| Formula | Space group | System | Theory | Result |
|---|---|---|---|---|
| LiLaGeP2 | Pmmm | - | DFT-PBE | atomic volume 20.0 A^3/atom |
| Mn3Fe3Ni4 | P4/mmm | +1.2% strain applied along the [110] axis | MEAM (force field) | energy relative to the unstrained structure 0.421 meV per atom; σ_uniaxial (tensile > 0) 0.983 GPa |